{"formula": "two-step thermal ALD of TiSi2 (Ti(CH3)Cl3 → Si3H8) on the Si-terminated (021) face of C49-TiSi2 (axis convention a < c < b)", "case": "doses: 10 Pa for 2 s then 100 Pa for 10 s, with 5 s purges", "xc": "a mean-field microkinetic model on optB88-vdW//rev-vdW-DF2 (worse than guessing on published processes)", "remark": "this model missed its lab check; the model has no sink for the precursor's carbon, so any that stays limits growth; no growth of TiSi2, with solid C favoured; that may be false, as this functional puts deposition too far uphill", "net GPC (Si, 400 °C) [atoms/nm²]": 0.00, "net GPC (Ti, 400 °C) [atoms/nm²]": 0.00}
{"formula": "thermal ALD of Ti5Si3 on Si/Ti-terminated Ti5Si3(0001) from Ti(N(CH3)2)2Cl2, then Si3H8", "case": "doses: 10 Pa for 2 s then 100 Pa for 10 s, with 5 s purges", "xc": "a mean-field microkinetic model on rev-vdW-DF2 (worse than guessing on published processes)", "remark": "this model missed its lab check; growth from the precursor alone may be false; the model has no sink for the precursor's carbon, so any that stays limits growth; no growth of Ti5Si3, with solid SiC favoured; that may be false, as this functional puts deposition too far uphill; the precursor alone deposits more if its residues can form a compound", "net GPC (Si, 400 °C) [atoms/nm²]": 0.00, "net GPC (Ti, 400 °C) [atoms/nm²]": 0.00}